First-principles data

[r2SCAN meta-GGA] Cd₂Zr₃O₈ in No. 12, +1% biaxial strain in the (010) plane: conduction-band effective mass = 0.49 m₀